Formula & Case & Method & Remark & Work function shift relative to the uncoated surface [eV] \\
\hline
bare Au(111) substrate & ordered monolayer of the phosphonic acid C6H6F9O3P (R-PO(OH)2 → RPO3H* + ½ H2, R = 1H,1H,2H,2H-perfluorohexyl), 2.29 molecules per nm², 1 per cell & rev-vdW-DF2 & this kind of calculation missed its lab check; such changes were mostly too negative; without the herringbone reconstruction & 0.65 \\
clean RuO$_{2}$(110) surface & ordered monolayer of the carboxylic acid C19H38O2 (R-COOH → RCOO* + H*, R = octadecyl, H* on a surface anion), 3.4 molecules per nm², 2 per cell & BEEF-vdW on rev-vdW-DF2 geometries & this kind of calculation missed its lab check; r2SCAN+rVV10's magnetism here may be an artefact; such changes were mostly too negative; without spin, though the layer may be magnetic & -0.74 \\